First-principles data

Q: What does vdW-DF-cx give for a slab model of the (100) surface of BaFeSi3 (about 8 Å thick (on the ordered crystal's own axes))?
A: The density of electronic states g(E) within roughly 0.2 eV on either side of the Fermi level is 0.811 states/eV per atom, the near-EF spin polarization is -28.63 % and the maximum spin magnetic moment on a single atom is 2.130 Bohr magnetons.